full-Heusler GaCo<sub>2</sub>Fe, Cr on the Fe site (CrFe), 1 in 8 | r²SCAN | substitution energy: 0.87 eV